Calculated properties

In4GeSb2Te [I-42m], (102)-oriented surface by DFT (r2SCAN) → surface energy 0.5 J/m2